Q: What does LAK on r²SCAN+rVV10 geometries give for HfS2 in space group P-3m1 doped to 1.7×10²¹ cm⁻³ with V on the Hf sublattice (11.1% of sites) (layered crystal in bulk form, neutral dopant superlattice, r2SCAN+rVV10 cell parameters of the undoped host, SOC excluded) (remark: not checked against measurements)?
A: The shift due to doping of the lowest-lying minority-spin state of the split conduction band minimum (CBM) is -0.192 eV, the spectral weight of the lowest level of the split conduction band edge (minority spin) is 55 %, the doping-induced shift of the second-lowest level of the split conduction band edge (minority spin) is 0.179 eV, the spectral weight of the second-lowest-energy component of the split conduction band minimum in the minority-spin channel is 35 %, the doping shift of the third-lowest level of the split conduction-band edge in the minority-spin channel is 0.468 eV and the third-lowest split CB-edge level spectral weight, minority spin is 8 %.

Task: estimate the TASK on r²SCAN geometries result for Zn2SnO4 (P4122) with 6.25% of the Zn sites occupied by Sb (1.5×10²¹ cm⁻³) (neutral dopants periodically arranged on sites of symmetry 2 with 4-fold oxygen coordination, undoped lattice constants from r2SCAN, SOC omitted) (remark: not checked against measurements).
Answer: shift of the lowest split CBM level upon doping -2.125 eV, spectral weight carried by the lowest level arising from the conduction-band-edge splitting 28 %, conduction band edge shift ΔEc on doping (second-lowest split level) 0.392 eV and fraction of conduction-band-edge spectral weight in the second lowest of the split levels 69 %